{"formula": "tetragonal CaCo2SiSb", "sg": "I4mm", "case": "+1.2% (001) biaxial strain", "xc": "HSE06", "remark": "without LO-TO splitting", "highest phonon wavenumber at q = 0 (without LO–TO splitting) [1/cm]": 373}
{"formula": "orthorhombic HfIrCu", "sg": "Cmcm", "case": "(010)-plane biaxial strain: +1.6%, cell clamped out of plane", "xc": "HSE06", "remark": "without LO-TO splitting", "highest phonon wavenumber at q = 0 (without LO–TO splitting) [1/cm]": 212}
{"formula": "orthorhombic Ba2SrO3", "sg": "Cmcm", "case": "under 3 GPa pressure", "xc": "LDA", "calculated smallest direct gap [eV]": 2.594}
{"formula": "monoclinic Zn2SnGe2O8", "sg": "C2/m", "xc": "rigid-ion Morse (force field)", "cell volume per atom [Å³/atom]": 11.0}
{"formula": "tetragonal Y3IrZn2", "sg": "P4/mmm", "xc": "WC", "ΔE_f [eV/atom]": -0.53}
{"formula": "tetragonal IrNi2MgB", "sg": "P4/mmm", "case": "cell parameters taken from IrNi2InB", "xc": "HSE06", "calculated bandgap [eV]": 0.00}
{"formula": "orthorhombic Si3Ge2Sn", "sg": "Imm2", "xc": "r²SCAN", "ΔE_f [eV/atom]": 0.09}
{"formula": "tetragonal Li2SrTiO4", "sg": "I-42m", "xc": "PBEsol+D3(BJ)", "static dielectric constant κ": 9.6}
{"formula": "rhombohedral ordered Ga0.4Al0.6P0.4Sb0.6", "sg": "R3m", "case": "under 1.5 GPa pressure", "xc": "r²SCAN", "calculated smallest direct gap [eV]": 0.822}
{"formula": "rhombohedral Ba3Sb2O8", "sg": "R-3m", "case": "(0001)-plane biaxial strain: +2.4%, cell clamped out of plane", "xc": "r²SCAN", "calculated smallest direct gap [eV]": 3.533}
{"formula": "monoclinic Hg2MgZn3S6", "sg": "Cm", "case": "+4.5% [001]/[010] shear strain", "xc": "PET-OMat-S (machine-learned potential)", "remark": "without LO-TO splitting", "highest phonon wavenumber at q = 0 (without LO–TO splitting) [1/cm]": 342}
{"formula": "cubic CaCd2La", "sg": "Fm-3m", "xc": "PET-OMAD-S (machine-learned potential)", "ΔE_f [eV/atom]": -0.36}
{"formula": "monoclinic FrGaS2", "sg": "C2/c", "xc": "HSE06", "calculated smallest direct gap [eV]": 4.010, "orientationally averaged effective hole mass (harmonic average) [m0]": 2.424}
{"formula": "MgZr3", "sg": "I4/mmm", "case": "+1.5% biaxial strain in the (001) plane", "xc": "EAM (force field)", "E_strained − E_unstrained [meV atom⁻¹]": 2.289, "average in-plane stress (tensile positive) [GPa]": 0.889}
{"formula": "monoclinic La2Rh2Ag", "sg": "P2/m", "case": "+2.4% (001) biaxial strain", "xc": "HSE12s", "near-Fermi-level density of states (DOS, window half-width ≈ 0.2 eV) [states/eV per atom]": 0.487}
{"formula": "rhombohedral RuAlCl6", "sg": "R-3m", "case": "-1% [0001] uniaxial strain", "xc": "r²SCAN", "remark": "not the ground state", "net magnetization [Bohr magnetons per atom]": 0.00}